chalcopyrite cadmium germanium diarsenide, Y atom occupying a Cd lattice site (YCd), 1 in every 10 substituted
functional: TM
remark: doubtful: it includes the strain energy of another functional's geometry
substitution energy E_sub: -0.77 eV

LiH2AsOF6 in Imma, Ag atom occupying a Li lattice site (AgLi), 1 in every 4 substituted
functional: DFT-PBEsol
calculated largest energy gap near the Fermi level: 2.177 eV
calculated HOMO-LUMO gap: 2.177 eV